Relaxed structures from a DFT study of an O vacancy near the interface of HfO2 on GaN(0001)

They can include metastable forms and reference structures, such as a clean host or a free molecule. Learned potentials proposed many of the starting structures, and made any amorphous part.

A periodic cell (Ga75H4Hf36N75O72, charge +1, net moment 1 μB), relaxed in r2SCAN:
262
Lattice="11.4785 0 0 -0.4415 11.47 0 0.3635 -0.1144 23.3649" pbc="T T T"
N 6.717 0.441 0.058
N 0.596 1.689 0.123
N 8.914 2.647 0.074
N 5.739 3.43 0.086
N 4.891 6.413 0.118
N 10.265 7.893 0.056
N 0.999 10.299 0.077
N 2.554 4.037 0.171
N 10.969 4.76 0.169
N 8.014 5.653 0.24
N 1.853 7.072 0.199
N 7.019 8.649 0.176
N 4.172 9.37 0.167
N 3.653 1.027 0.306
N 9.339 10.974 0.284
Ga 0.556 8.473 0.697
Ga 8.839 9.11 0.69
Ga 2.807 10.632 0.729
Ga 8.479 0.881 0.773
Ga 5.385 1.663 0.842
Ga 10.702 2.964 0.81
Ga 7.512 3.821 0.79
Ga 4.354 4.615 0.758
Ga 9.832 6.143 0.823
Ga 5.847 10.091 0.816
Ga 2.257 2.253 0.92
Ga 1.243 5.314 0.852
Ga 6.646 6.884 0.947
Ga 3.571 7.655 0.911
Ga -0.322 11.462 0.93
N 8.473 0.795 2.735
N 4.446 4.612 2.744
N 0.515 8.433 2.7
N 8.894 9.171 2.697
N 2.741 10.702 2.728
N 0.076 -0.007 2.836
N 5.383 1.57 2.777
N 2.277 2.288 2.843
N 10.677 3.035 2.785
N 7.573 3.848 2.755
N 1.354 5.356 2.8
N 9.776 6.138 2.777
N 6.673 6.887 2.846
N 3.591 7.658 2.83
N 5.835 10.002 2.773
Ga 6.718 0.301 3.413
Ga 3.621 1.006 3.406
Ga 8.903 2.565 3.409
Ga 5.798 3.361 3.399
Ga 2.698 4.095 3.422
Ga 11.077 4.834 3.424
Ga 8.025 5.619 3.436
Ga 4.899 6.37 3.445
Ga 1.801 7.149 3.407
Ga 10.229 7.931 3.38
Ga 7.146 8.7 3.402
Ga 4.068 9.457 3.401
Ga 0.986 10.184 3.403
Ga 9.323 10.947 3.39
Ga 0.504 1.783 3.463
N 6.717 0.266 5.359
N 3.619 1.016 5.357
N 0.505 1.788 5.403
N 8.91 2.554 5.373
N 5.819 3.333 5.354
N 2.717 4.09 5.378
N 11.095 4.843 5.388
N 8.023 5.619 5.386
N 4.926 6.381 5.388
N 1.823 7.142 5.37
N 10.224 7.912 5.354
N 7.147 8.675 5.363
N 4.062 9.435 5.358
N 0.962 10.191 5.366
N 9.339 10.954 5.352
Ga 11.545 -0.006 5.999
Ga 8.477 0.765 6.011
Ga 5.391 1.536 5.975
Ga 2.286 2.291 5.983
Ga 10.667 3.067 6.044
Ga 7.589 3.83 6.004
Ga 4.491 4.595 5.998
Ga 1.383 5.359 6.012
Ga 9.787 6.134 6.024
Ga 6.696 6.899 6.017
Ga 3.594 7.657 5.999
Ga 0.501 8.411 6.013
Ga 8.906 9.181 6.023
Ga 5.825 9.949 5.997
Ga 2.733 10.7 5.988
N 5.41 1.517 7.921
N 2.292 2.283 7.931
N 4.513 4.586 7.943
N 2.733 10.692 7.936
N 11.547 0.004 7.96
N 8.487 0.751 7.97
N 10.683 3.066 8.024
N 7.609 3.822 7.959
N 1.393 5.349 7.984
N 9.786 6.125 7.993
N 6.698 6.893 7.982
N 3.595 7.646 7.963
N 0.493 8.399 7.976
N 8.909 9.181 7.989
N 5.825 9.936 7.95
Ga 3.639 1.016 8.524
Ga 2.748 4.063 8.537
Ga 6.72 0.236 8.594
Ga 0.546 1.771 8.608
Ga 8.905 2.527 8.609
Ga 5.839 3.297 8.55
Ga 8.018 5.609 8.614
Ga 4.923 6.374 8.592
Ga 1.832 7.14 8.6
Ga 7.143 8.683 8.64
Ga 4.066 9.429 8.585
Ga 0.955 10.196 8.551
Ga 11.105 4.867 8.65
Ga 10.204 7.902 8.662
Ga 9.36 10.954 8.653
N 3.671 1.012 10.448
N 6.741 0.218 10.549
N 5.861 3.278 10.486
N 2.792 4.042 10.475
N 4.059 9.429 10.544
N 0.957 10.196 10.486
N 0.582 1.776 10.604
N 8.911 2.505 10.59
N 7.996 5.598 10.577
N 4.898 6.369 10.561
N 1.814 7.126 10.589
N 10.192 7.897 10.637
N 7.133 8.693 10.597
N 9.381 10.959 10.63
N 11.117 4.875 10.672
Ga 5.424 1.507 11.134
Ga 2.405 2.273 11.116
Ga 10.687 3.05 11.104
Ga 7.585 3.797 11.142
Ga 4.551 4.543 11.112
Ga 1.489 5.283 11.113
Ga 0.485 8.454 11.123
Ga 2.727 10.722 11.055
Ga 11.6 -0.034 11.231
Ga 8.464 0.709 11.238
Ga 6.68 6.913 11.151
Ga 3.584 7.669 11.169
Ga 9.715 6.137 11.35
Ga 5.794 9.957 11.268
Ga 8.884 9.183 11.364
O 2.547 10.99 12.849
O 5.419 1.304 12.935
O 4.859 4.236 12.943
O 2.128 5.242 12.913
H 8.821 9.297 12.919
O 2.581 2.348 13.008
O 10.617 2.842 12.971
O 6.388 6.926 12.995
O 0.657 8.615 12.999
O 0.381 -0.008 13.103
O 7.63 3.719 13.053
O 9.202 6.214 13.132
O 3.397 7.877 13.056
O 5.68 9.953 13.141
O 8.337 0.702 13.201
Hf 0.71 1.832 13.907
Hf 1.561 7.01 13.856
Hf 3.995 0.774 14.103
Hf 8.918 2.51 14.079
Hf 6.437 5.149 14.085
Hf 5.099 8.038 14.191
Hf 3.354 4.296 14.294
Hf 1.293 10.14 14.337
O 4.696 6.039 14.632
O 11.435 5.965 14.552
Hf 6.933 10.98 14.624
O 6.822 8.937 14.965
O 1.951 0.768 15.143
O 1.481 3.332 15.09
Hf 9.454 6.172 15.056
O 3.184 10.382 15.127
O 10.546 1.656 15.269
O 4.05 2.481 15.414
O 9.207 4.115 15.414
O 2.396 5.83 15.394
O 5.663 0.366 15.52
O 1.5 8.222 15.47
O 7.433 6.314 15.638
O 7.866 1.806 15.774
O 6.083 4.06 15.764
O -0.097 10.133 15.794
O 8.565 10.636 15.871
Hf 0.635 4.854 16.159
O 4.305 8.314 16.163
O 9.699 7.881 16.255
Hf 10.691 0.106 16.624
Hf 5.893 2.176 16.723
Hf 7.784 8.661 16.68
Hf 4.252 10.347 16.849
Hf 2.519 2.085 16.869
Hf 2.949 7.045 16.977
O 6.284 10.077 17.122
Hf 9.047 2.951 17.183
Hf 0.026 8.532 17.192
O 2.302 4.127 17.268
O 4.492 5.684 17.274
Hf 6.505 5.397 17.432
O 0.696 6.454 17.423
O 0.78 1.383 17.538
O 10.954 3.857 17.538
O 3.495 0.387 17.674
O 7.259 3.385 17.817
O 2.027 8.805 17.886
O 6.805 7.406 18.005
O 9.743 1.304 18.075
O 4.266 2.686 18.149
O 10.705 10.192 18.168
O 6.053 0.788 18.299
O 8.58 5.759 18.393
O 8.26 9.451 18.622
Hf 3.596 4.585 18.844
Hf 10.482 5.595 18.788
O 4.452 9.767 18.836
O 2.957 6.597 19.056
O 10.649 7.636 19.063
Hf 6.435 10.446 19.15
Hf 11.468 2.343 19.215
O 5.687 4.829 19.285
O 1.799 3.259 19.5
Hf 4.325 0.939 19.631
O 9.918 3.692 19.615
Hf 2.877 8.839 19.709
Hf 7.971 7.431 19.753
Hf 9.691 10.445 19.89
O 11.461 0.585 20.247
O 8.38 0.101 20.378
O 6.536 8.822 20.426
O 2.479 10.698 20.366
O 5.763 -0.068 20.729
O 5.492 2.377 20.714
O 9.846 5.967 20.881
O 1.445 7.955 20.928
O 9.107 8.684 20.921
O 3.753 4.633 20.996
O 2.803 1.566 21.12
O 1.139 5.284 21.114
O 4.067 7.838 21.057
O 7.836 3.358 21.241
Hf 6.01 4.308 21.17
O 6.9 6.353 21.154
O 11.207 9.843 21.161
O 11.431 2.85 21.327
Hf 10.915 7.786 21.256
Hf 1.483 -0.078 21.546
Hf 7.106 1.262 21.457
Hf 2.658 6.415 21.54
Hf 1.887 3.378 21.594
Hf 9.824 3.964 21.658
Hf 5.797 7.987 22.056
H 8.211 5.794 22.624
H 9.78 10.877 22.635
H 3.977 1.04 22.658

A periodic cell (Ga75H4Hf36N75O72, charge +1, net moment 1 μB), relaxed in r2SCAN:
262
Lattice="11.4785 0 0 -0.4415 11.47 0 0.3635 -0.1144 23.3649" pbc="T T T"
N 8.906 2.641 0.029
N 10.241 7.879 0.014
N 6.706 0.423 0.073
N 0.6 1.669 0.089
N 5.744 3.387 0.088
N 10.982 4.779 0.106
N 4.885 6.371 0.142
N 1.806 7.031 0.084
N 0.983 10.276 0.082
N 2.564 3.965 0.198
N 8.015 5.637 0.23
N 6.986 8.623 0.165
N 4.137 9.333 0.172
N 3.652 0.983 0.33
N 9.326 10.96 0.282
Ga 0.531 8.443 0.666
Ga 8.811 9.091 0.661
Ga 2.788 10.596 0.748
Ga 8.472 0.869 0.765
Ga 10.701 2.963 0.754
Ga 7.516 3.805 0.787
Ga 4.351 4.578 0.768
Ga 1.265 5.289 0.818
Ga 9.834 6.144 0.813
Ga 5.831 10.062 0.809
Ga 5.379 1.628 0.869
Ga 6.631 6.868 0.945
Ga 3.512 7.589 0.873
Ga -0.341 11.442 0.927
Ga 2.256 2.202 0.951
N 8.469 0.78 2.728
N 10.676 3.021 2.742
N 7.572 3.828 2.748
N 4.446 4.581 2.747
N 0.507 8.407 2.677
N 8.885 9.149 2.681
N 2.731 10.676 2.737
N 5.376 1.547 2.795
N 1.356 5.335 2.771
N 9.774 6.117 2.762
N 6.669 6.865 2.844
N 3.57 7.625 2.801
N 5.825 9.979 2.768
N -0.373 11.446 2.829
N 2.269 2.255 2.861
Ga 6.716 0.276 3.413
Ga 3.617 0.977 3.423
Ga 8.907 2.549 3.4
Ga 5.8 3.338 3.408
Ga 2.694 4.071 3.42
Ga 11.079 4.815 3.408
Ga 8.023 5.6 3.431
Ga 4.89 6.348 3.433
Ga 1.789 7.125 3.403
Ga 10.221 7.912 3.37
Ga 7.14 8.678 3.398
Ga 4.059 9.422 3.39
Ga 0.974 10.157 3.398
Ga 9.315 10.924 3.382
Ga 0.489 1.766 3.461
N 10.222 7.892 5.344
N 4.06 9.409 5.348
N 9.338 10.934 5.345
N 6.719 0.245 5.358
N 3.619 0.994 5.367
N 0.5 1.772 5.399
N 8.914 2.538 5.364
N 5.823 3.313 5.357
N 2.715 4.072 5.375
N 11.095 4.825 5.374
N 8.026 5.599 5.38
N 4.924 6.361 5.379
N 1.819 7.122 5.364
N 7.147 8.655 5.36
N 0.957 10.169 5.361
Ga 11.543 -0.024 5.998
Ga 8.48 0.748 6.008
Ga 5.394 1.516 5.98
Ga 2.283 2.272 5.985
Ga 10.667 3.053 6.047
Ga 7.593 3.813 6.008
Ga 4.492 4.576 5.999
Ga 1.381 5.34 6.015
Ga 9.788 6.115 6.024
Ga 6.696 6.876 6.014
Ga 3.592 7.634 5.997
Ga 0.496 8.39 6.015
Ga 8.907 9.16 6.022
Ga 5.824 9.927 5.993
Ga 2.732 10.675 5.986
N 5.418 1.5 7.922
N 2.297 2.268 7.932
N 4.518 4.567 7.943
N 5.829 9.918 7.946
N 2.737 10.674 7.932
N 11.552 -0.009 7.958
N 8.495 0.737 7.965
N 10.689 3.055 8.024
N 7.616 3.806 7.961
N 1.394 5.334 7.984
N 9.789 6.109 7.996
N 6.704 6.87 7.98
N 3.596 7.627 7.959
N 0.492 8.38 7.979
N 8.916 9.163 7.988
Ga 3.646 0.998 8.523
Ga 2.751 4.05 8.542
Ga 0.96 10.179 8.549
Ga 6.731 0.219 8.593
Ga 0.55 1.759 8.612
Ga 8.912 2.513 8.616
Ga 5.848 3.28 8.559
Ga 8.026 5.59 8.632
Ga 4.927 6.356 8.591
Ga 1.834 7.124 8.607
Ga 7.149 8.662 8.63
Ga 4.068 9.41 8.582
Ga 11.107 4.856 8.668
Ga 10.205 7.881 8.679
Ga 9.366 10.938 8.652
N 3.686 0.996 10.446
N 6.761 0.201 10.545
N 5.877 3.26 10.496
N 2.8 4.035 10.478
N 4.066 9.414 10.541
N 0.967 10.182 10.479
N 0.595 1.769 10.607
N 8.925 2.494 10.591
N 8.005 5.578 10.599
N 4.903 6.355 10.558
N 1.821 7.117 10.596
N 7.144 8.673 10.584
N 9.392 10.947 10.628
N 11.121 4.87 10.687
N 10.192 7.877 10.663
Ga 5.44 1.485 11.137
Ga 2.425 2.263 11.111
Ga 10.696 3.044 11.12
Ga 4.563 4.529 11.116
Ga 1.496 5.274 11.132
Ga 6.684 6.898 11.147
Ga 0.49 8.445 11.131
Ga 2.735 10.708 11.058
Ga 11.613 -0.045 11.222
Ga 8.483 0.705 11.246
Ga 7.6 3.774 11.178
Ga 3.594 7.655 11.178
Ga 5.807 9.935 11.243
Ga 9.711 6.12 11.421
Ga 8.886 9.174 11.362
O 2.564 10.984 12.85
O 5.469 1.248 12.938
O 4.889 4.233 12.943
O 2.158 5.252 12.925
H 8.783 9.313 12.92
O 2.632 2.343 12.997
O 10.643 2.856 12.98
O 6.375 6.927 12.987
O 0.673 8.64 12.999
O 0.408 -0.013 13.086
O 7.667 3.684 13.092
O 3.414 7.873 13.064
O 5.725 9.904 13.118
O 8.378 0.702 13.203
O 9.139 6.176 13.202
Hf 0.744 1.833 13.868
Hf 1.556 7.026 13.86
Hf 4.02 0.76 14.103
Hf 6.496 5.158 14.073
Hf 8.966 2.494 14.167
Hf 5.101 8.003 14.215
Hf 3.395 4.313 14.298
Hf 1.286 10.163 14.351
O 11.426 5.994 14.52
Hf 6.935 10.936 14.533
O 4.709 6.017 14.641
O 6.801 8.93 15.025
O 1.995 0.781 15.123
O 1.504 3.333 15.081
Hf 9.463 6.158 15.145
O 3.206 10.374 15.115
O 10.62 1.588 15.202
O 4.106 2.469 15.407
O 2.396 5.86 15.403
O 5.732 0.303 15.517
O 9.352 4.096 15.46
O 1.454 8.257 15.479
O 7.394 6.305 15.626
O 7.888 1.91 15.839
O 6.101 4.071 15.766
O -0.108 10.223 15.822
O 8.514 10.664 15.915
Hf 0.65 4.866 16.123
O 9.71 7.932 16.245
O 4.279 8.299 16.191
Hf 10.627 0.191 16.664
Hf 5.966 2.167 16.69
Hf 7.812 8.714 16.734
Hf 2.536 2.086 16.835
Hf 4.265 10.331 16.841
Hf 2.908 7.051 17.006
O 2.344 4.138 17.247
Hf -0.004 8.613 17.176
O 6.246 9.968 17.24
O 4.493 5.741 17.326
Hf 9.042 3.273 17.377
Hf 6.502 5.368 17.434
O 0.672 6.503 17.431
O 3.524 0.386 17.62
O 0.819 1.401 17.573
O 11.123 3.919 17.627
O 7.131 3.386 17.904
O 8.852 5.362 17.871
O 2.028 8.841 17.889
O 9.78 1.487 18.082
O 7.076 7.279 18.088
O 4.232 2.667 18.188
O 10.681 10.26 18.197
O 6.076 0.798 18.306
O 8.243 9.535 18.687
Hf 3.573 4.56 18.85
Hf 10.637 5.654 18.844
O 4.429 9.894 18.895
O 10.456 7.692 19.006
O 2.861 6.6 19.088
Hf 11.479 2.388 19.221
Hf 6.439 10.493 19.21
O 5.61 4.864 19.363
Hf 4.356 0.94 19.571
O 1.811 3.341 19.559
O 9.898 3.718 19.627
Hf 2.877 8.926 19.698
Hf 7.974 7.505 19.916
Hf 9.671 10.523 19.925
O 11.452 0.655 20.312
O 2.441 10.776 20.312
O 8.368 0.185 20.414
O 6.475 8.84 20.477
O 5.453 2.43 20.739
O 0.503 5.848 20.685
O 5.76 -0.012 20.773
O 9.466 6.078 20.764
O 1.392 8.207 20.893
O 3.444 4.701 21.013
O 9.075 8.791 20.999
O 3.943 7.785 21.081
O 2.833 1.537 21.171
O 7.817 3.444 21.242
Hf 6.027 4.339 21.224
O 6.806 6.375 21.201
Hf 10.88 7.784 21.198
O 11.155 9.878 21.18
O 11.48 3 21.326
Hf 2.368 6.472 21.309
Hf 7.077 1.32 21.504
Hf 1.98 3.221 21.629
Hf 9.819 4.058 21.639
Hf 1.016 11.35 21.563
Hf 5.682 7.958 22.076
H 8.198 5.796 22.622
H 9.772 10.858 22.633
H 3.992 0.987 22.681

A periodic cell (Ga75H4Hf36N75O72, charge -1, net moment 1 μB), relaxed in r2SCAN:
262
Lattice="11.4785 0 0 -0.4415 11.47 0 0.3635 -0.1144 23.3649" pbc="T T T"
N 10.266 7.896 0.05
N 6.714 0.447 0.056
N 0.59 1.685 0.111
N 8.907 2.643 0.062
N 5.745 3.435 0.076
N 4.878 6.422 0.128
N 0.998 10.301 0.077
N 2.554 4.034 0.165
N 10.958 4.761 0.168
N 1.851 7.076 0.191
N 7.014 8.657 0.183
N 4.166 9.377 0.181
N 3.652 1.028 0.308
N 8.001 5.663 0.257
N 9.336 10.973 0.28
Ga 0.55 8.474 0.687
Ga 8.84 9.106 0.681
Ga 2.801 10.635 0.735
Ga 8.478 0.883 0.769
Ga 5.384 1.668 0.837
Ga 10.692 2.963 0.791
Ga 7.52 3.823 0.783
Ga 4.352 4.617 0.751
Ga 1.236 5.313 0.835
Ga 9.826 6.148 0.818
Ga 5.846 10.101 0.821
Ga 2.25 2.254 0.911
Ga 6.635 6.888 0.949
Ga 3.56 7.656 0.917
Ga -0.326 11.46 0.925
N 8.468 0.791 2.732
N 4.442 4.609 2.738
N 0.511 8.43 2.696
N 8.889 9.168 2.693
N 2.735 10.701 2.731
N 0.071 -0.011 2.831
N 5.377 1.569 2.774
N 2.27 2.285 2.836
N 10.671 3.03 2.774
N 7.569 3.846 2.751
N 1.349 5.354 2.788
N 9.771 6.137 2.775
N 6.666 6.887 2.848
N 3.583 7.656 2.835
N 5.829 10.002 2.777
Ga 6.713 0.3 3.412
Ga 3.614 1.005 3.403
Ga 8.899 2.562 3.405
Ga 5.794 3.36 3.396
Ga 2.692 4.092 3.414
Ga 11.072 4.829 3.415
Ga 8.02 5.617 3.433
Ga 4.892 6.367 3.444
Ga 1.792 7.144 3.406
Ga 10.225 7.928 3.378
Ga 7.142 8.698 3.402
Ga 4.061 9.455 3.404
Ga 0.979 10.178 3.402
Ga 9.318 10.942 3.387
Ga 0.498 1.78 3.457
N 9.333 10.945 5.35
N 6.71 0.258 5.359
N 3.611 1.008 5.355
N 0.5 1.78 5.398
N 8.903 2.545 5.37
N 5.811 3.326 5.351
N 2.709 4.083 5.371
N 11.089 4.835 5.381
N 8.017 5.612 5.384
N 4.919 6.374 5.387
N 1.816 7.134 5.37
N 10.218 7.905 5.352
N 7.141 8.669 5.363
N 4.055 9.427 5.36
N 0.956 10.181 5.364
Ga 11.539 -0.015 5.997
Ga 8.472 0.755 6.009
Ga 5.382 1.528 5.972
Ga 2.279 2.285 5.982
Ga 10.661 3.059 6.04
Ga 7.582 3.823 6.002
Ga 4.481 4.589 5.997
Ga 1.376 5.351 6.014
Ga 9.783 6.126 6.023
Ga 6.689 6.891 6.018
Ga 3.586 7.648 6.003
Ga 0.494 8.402 6.019
Ga 8.9 9.17 6.026
Ga 5.818 9.94 5.998
Ga 2.725 10.692 5.991
N 5.398 1.504 7.916
N 2.285 2.275 7.93
N 4.499 4.579 7.941
N 2.722 10.68 7.939
N 11.54 -0.009 7.956
N 8.478 0.734 7.969
N 10.676 3.054 8.018
N 7.598 3.811 7.958
N 1.385 5.339 7.985
N 9.781 6.112 7.991
N 6.689 6.884 7.984
N 3.586 7.635 7.968
N 0.484 8.386 7.983
N 8.9 9.166 7.992
N 5.814 9.922 7.951
Ga 3.628 1.004 8.525
Ga 5.822 3.287 8.542
Ga 2.736 4.055 8.549
Ga 6.707 0.223 8.591
Ga 0.538 1.758 8.603
Ga 8.899 2.512 8.6
Ga 8.014 5.601 8.614
Ga 4.915 6.363 8.599
Ga 1.824 7.126 8.613
Ga 7.135 8.672 8.646
Ga 4.056 9.417 8.592
Ga 0.945 10.184 8.56
Ga 11.098 4.855 8.66
Ga 10.196 7.885 8.672
Ga 9.357 10.938 8.652
N 3.659 0.995 10.448
N 6.722 0.199 10.543
N 5.837 3.261 10.473
N 2.784 4.03 10.489
N 0.944 10.181 10.496
N 0.576 1.754 10.591
N 8.902 2.48 10.581
N 7.99 5.585 10.573
N 4.892 6.356 10.57
N 1.809 7.11 10.605
N 10.182 7.87 10.649
N 7.123 8.683 10.605
N 4.05 9.416 10.552
N 9.38 10.935 10.627
N 11.112 4.857 10.684
Ga 5.411 1.493 11.131
Ga 2.393 2.256 11.117
Ga 10.684 3.028 11.087
Ga 7.566 3.78 11.101
Ga 4.543 4.531 11.13
Ga 1.483 5.267 11.149
Ga 0.473 8.434 11.133
Ga 2.715 10.707 11.063
Ga 11.592 -0.042 11.247
Ga 8.451 0.675 11.211
Ga 6.676 6.898 11.153
Ga 3.579 7.656 11.184
Ga 5.782 9.944 11.286
Ga 9.704 6.109 11.385
Ga 8.88 9.162 11.37
O 5.402 1.293 12.932
O 10.613 2.794 12.949
O 2.158 5.237 12.944
H 8.835 9.264 12.923
O 2.535 10.977 12.856
O 2.563 2.312 13.004
O 7.57 3.664 12.989
O 4.876 4.242 12.958
O 6.404 6.916 13.001
O 0.65 8.62 13.006
O 0.365 0.012 13.125
O 3.4 7.865 13.075
O 8.32 0.623 13.165
O 9.171 6.16 13.165
O 5.657 9.937 13.156
Hf 0.719 1.86 13.931
Hf 1.556 7.009 13.858
Hf 8.871 2.457 13.976
Hf 3.979 0.777 14.108
Hf 6.503 5.136 14.095
Hf 5.122 8.039 14.192
Hf 3.418 4.331 14.349
Hf 1.274 10.144 14.344
O 4.742 6.038 14.645
O 11.436 5.956 14.585
Hf 6.938 11.005 14.678
O 6.838 8.947 14.975
O 1.509 3.356 15.094
Hf 9.46 6.138 15.113
O 3.151 10.395 15.145
O 1.936 0.78 15.161
O 9.041 4.088 15.202
O 10.512 1.743 15.324
O 4.054 2.479 15.414
O 2.422 5.871 15.403
O 5.628 0.367 15.527
O 1.478 8.235 15.468
O 7.825 1.743 15.662
O 7.455 6.331 15.672
O 6.052 4.078 15.764
O -0.105 10.148 15.808
O 8.587 10.653 15.89
Hf 0.678 4.867 16.188
O 4.309 8.331 16.152
O 9.704 7.887 16.281
Hf 10.711 0.144 16.659
Hf 5.968 2.191 16.709
Hf 7.796 8.688 16.692
Hf 4.246 10.356 16.845
Hf 2.549 2.097 16.892
Hf 9.199 3.038 17.009
Hf 2.975 7.06 16.995
O 6.294 10.13 17.102
O 2.393 4.159 17.245
Hf 0.029 8.549 17.189
O 4.54 5.739 17.303
O 0.704 6.476 17.422
O 11.174 3.709 17.538
Hf 6.571 5.427 17.457
O 0.842 1.316 17.569
O 3.522 0.398 17.692
O 7.39 3.403 17.703
O 2.042 8.819 17.882
O 6.778 7.478 18
O 9.784 1.374 18.062
O 4.302 2.692 18.151
O 10.701 10.195 18.182
O 6.096 0.833 18.317
Hf 10.387 5.604 18.604
O 8.415 5.817 18.619
O 8.255 9.49 18.64
Hf 3.65 4.598 18.84
O 4.469 9.776 18.829
O 10.604 7.613 19.044
O 2.971 6.603 19.07
Hf 6.44 10.485 19.145
Hf 11.49 2.362 19.196
O 5.728 4.788 19.272
O 1.865 3.248 19.484
Hf 4.347 0.978 19.634
O 9.978 3.785 19.561
Hf 2.881 8.86 19.711
Hf 7.941 7.486 19.781
Hf 9.703 10.463 19.91
O 11.47 0.589 20.258
O 8.394 0.132 20.389
O 2.487 10.707 20.366
O 6.517 8.887 20.462
O 5.774 -0.035 20.73
O 5.511 2.404 20.725
O 1.44 7.944 20.902
O 9.118 8.712 20.94
O 3.788 4.658 20.995
O 9.807 5.993 20.992
O 2.831 1.562 21.132
O 4.061 7.876 21.064
O 7.865 3.395 21.225
Hf 6.037 4.34 21.175
O 1.165 5.274 21.156
O 6.847 6.394 21.169
Hf 10.906 7.755 21.228
O 11.23 9.836 21.153
O 11.451 2.87 21.292
Hf 1.483 -0.075 21.542
Hf 7.124 1.294 21.462
Hf 2.671 6.426 21.529
Hf 1.91 3.383 21.572
Hf 9.852 4.021 21.61
Hf 5.783 8.018 22.071
H 8.237 5.799 22.635
H 9.777 10.877 22.63
H 3.972 1.036 22.658
